Simulation summary

Ni4 P4 Ta5 (space group No. 2), neutral Ta vacancy (11-fold site), 26-atom cell, from the pure elements / DFT (PBEsol) / E_f 2.41 eV
Be5Zn5S8Te2 (space group Cm), neutral Te interstitial, 40-atom cell, from the pure elements / r²SCAN+SOC (remark: doubtful: it includes the strain energy of another functional's geometry) / E_f 4.45 eV